{"formula": "NaAgLiSb", "sg": "P63mc", "case": "+1% biaxial strain in the (0001) plane", "xc": "DFT-PBEsol", "strain energy [meV/atom]": 1.199, "average in-plane stress (tensile positive) [GPa]": 0.882}
{"formula": "GaAl2B2N5", "sg": "No. 8", "case": "strained +3.6% in shear between [001] and [010]", "xc": "DFT-r2SCAN", "strain energy [meV/atom]": 5.899, "shear stress τ [GPa]": 6.031}
{"formula": "CaGaAlSe2S2", "sg": "No. 4", "case": "(010) in-plane biaxial strain of +0.8%", "xc": "DFT (LDA)", "strain energy [meV/atom]": 1.151, "average in-plane stress (tensile positive) [GPa]": 0.963}
{"formula": "Mg2Zn2SeTe3", "sg": "P-4m2", "case": "+2.25% shear strain between [100] and [001]", "xc": "DFT-PBEsol", "strain energy [meV/atom]": 0.868, "shear stress τ [GPa]": 0.431}
{"formula": "TeSe2", "sg": "No. 5", "case": "(010) in-plane biaxial strain of -0.75%", "xc": "r2SCAN+D3(BJ)", "strain energy [meV/atom]": 0.605, "average in-plane stress (tensile positive) [GPa]": -0.442}
{"formula": "AgF2H", "sg": "No. 194", "case": "strained +3% in shear between [1-100] and [0001]", "xc": "r2SCAN+D3(BJ)", "strain energy [meV/atom]": 0.042, "shear stress τ [GPa]": 0.034}
{"formula": "YSc5AlN7", "sg": "No. 160", "case": "ε_[1-100] = -1%, uniaxial", "xc": "DFT-PBEsol", "strain energy [meV/atom]": 1.262, "axial stress under uniaxial loading (tensile positive) [GPa]": -3.638}
{"formula": "ordered InP0.8Sb0.2", "sg": "No. 44", "case": "(100) in-plane biaxial strain of -3.6%", "xc": "DFT-PBEsol", "strain energy [meV/atom]": 25.73, "average in-plane stress (tensile positive) [GPa]": -4.294}